DFT results

With r2SCAN+U shifted to the HSE06 gap, we obtain for CdNiTe2O6 in P1 an energy at which direct absorption first reaches 1 per micrometre of 4.03 eV, a calculated absorption threshold measured from the band-gap energy of 0.26 eV, an energy at which direct absorption first reaches 10 per micrometre of 4.27 eV, a direct absorption coefficient at 589 nm of 0.00 per μm and an ideal solar cell efficiency for a 0.5 μm thick absorber with direct absorption only of 0.1 %.

Calculations on MoBaCsF6 in Imma with r2SCAN+U shifted to the HSE06 gap yield an energy at which direct absorption first reaches 1 per micrometre of 6.33 eV, a calculated absorption threshold measured from the band-gap energy of 2.67 eV, an energy at which direct absorption first reaches 10 per micrometre of 7.85 eV, a direct absorption coefficient at 589 nm of 0.00 per μm and an ideal solar cell efficiency for a 0.5 μm thick absorber with direct absorption only of 0.0 %.

With r2SCAN shifted to the HSE06 gap, we obtain for PbNaF3 in R3c an energy at which direct absorption first reaches 1 per micrometre of 6.02 eV, a calculated absorption threshold measured from the band-gap energy of 0.28 eV, an energy at which direct absorption first reaches 10 per micrometre of 6.09 eV, a direct absorption coefficient at 589 nm of 0.00 per μm and an ideal solar cell efficiency for a 0.5 μm thick absorber with direct absorption only of 0.0 %.

Calculations on YTl2KCl6 in P2_1/c with r2SCAN+rVV10 shifted to the HSE06 gap yield an energy at which direct absorption first reaches 1 per micrometre of 5.38 eV, a calculated absorption threshold measured from the band-gap energy of 0.09 eV, an energy at which direct absorption first reaches 10 per micrometre of 5.50 eV, a direct absorption coefficient at 589 nm of 0.00 per μm and an ideal solar cell efficiency for a 0.5 μm thick absorber with direct absorption only of 0.0 %.

Calculations on SrGa2O4 (strontium gallate) in Ama2 with r2SCAN shifted to the HSE06 gap yield an energy at which direct absorption first reaches 1 per micrometre of 4.72 eV, a calculated absorption threshold measured from the band-gap energy of 0.19 eV, an energy at which direct absorption first reaches 10 per micrometre of 5.37 eV, a direct absorption coefficient at 589 nm of 0.00 per μm and an ideal solar cell efficiency for a 0.5 μm thick absorber with direct absorption only of 0.0 %.

Calculations on C11H18N4S3 in P2_1 with r2SCAN+rVV10 shifted to the HSE06 gap yield an energy at which direct absorption first reaches 1 per micrometre of 3.68 eV, a calculated absorption threshold measured from the band-gap energy of 0.33 eV, an energy at which direct absorption first reaches 10 per micrometre of 3.73 eV, a direct absorption coefficient at 589 nm of 0.00 per μm and an ideal solar cell efficiency for a 0.5 μm thick absorber with direct absorption only of 0.6 %.

With r2SCAN shifted to the HSE06 gap, we obtain for GdB6O9(OH)3 in R3c an energy at which direct absorption first reaches 1 per micrometre of 7.98 eV, a calculated absorption threshold measured from the band-gap energy of 0.03 eV, an energy at which direct absorption first reaches 10 per micrometre of 10.18 eV, a direct absorption coefficient at 589 nm of 0.00 per μm and an ideal solar cell efficiency for a 0.5 μm thick absorber with direct absorption only of 0.0 %.

Calculations on ZrLiCsBr6 in P-31c with r2SCAN+rVV10 shifted to the HSE06 gap yield an energy at which direct absorption first reaches 1 per micrometre of 4.11 eV, a calculated absorption threshold measured from the band-gap energy of 0.01 eV, an energy at which direct absorption first reaches 10 per micrometre of 4.19 eV, a direct absorption coefficient at 589 nm of 0.00 per μm and an ideal solar cell efficiency for a 0.5 μm thick absorber with direct absorption only of 0.0 %.